Computed values

Compound  Symmetry  Functional  Result
ordered In0.2Ga0.4Al0.4N  I-4m2, #119  PET-OMat-S (machine-learned potential)  C44 128.8 GPa; νH 0.259; empirically estimated Vickers hardness 14.22 GPa; longitudinal wave speed cL in a polycrystal 7.462 km/s; speed of sound (shear waves, polycrystal) 4.253 km/s; Debye temperature from elastic wave velocities 613.6 K
ordered Ga1.5Al0.5NP  R3m, #160  r2SCAN+rVV10  N(E) within ~0.2 eV of EF 0.060 states/eV per atom